First-principles data

We ran r2SCAN+rVV10 on the band of the Si-O stretch of O bonded to In and Si (one mode per cell) at the reacting site after the step O-SiMe3* + InMe3 → O-InMe2* + SiMe4 (earlier: SiMe3(NMe2) binds at O-H and loses NMe2 as HNMe2) on α-cristobalite SiO2(101) with 4.9 single silanols per nm² (1.6 nm² cell) (remark: the product may have lower forms) and found that its bond length averaged over the stretching bonds is 1.594 Å and its longitudinal interatomic force constant (Cartesian IFC) of the bond is 30.5 eV/Å².